Simulation summary

With rev-vdW-DF2, we obtain for the reaction Ta(N(CH3)2)* + H* → Ta* + HN(CH3)2* on N-terminated ε-TaN(10-11) (remark: the saddle is only one stage's, and another may be higher; DFT didn't follow the whole path) a Ta-C distance in the transition state (breaking bond) of 3.10 Å, a N-H distance in the transition state (forming bond) of 1.03 Å, a magnitude of the transition state's imaginary frequency (rigid slab) of 99 cm-1, a net Bader charge on the adsorbate in the transition state of 0.73 e and a zero-point correction to the forward barrier of 0.10 eV.

With rev-vdW-DF2, we obtain for the bond scission of adsorbed Ta(C2H4)F4 that gives TaF4* and C2H4* on the Al-terminated (110) surface of Al3Ta a Ta-C distance in the transition state (breaking bond) of 2.59 Å, a magnitude of the transition state's imaginary frequency (rigid slab) of 109 cm-1, a net Bader charge on the adsorbate in the transition state of -1.92 e and a zero-point correction to the forward barrier of -0.01 eV.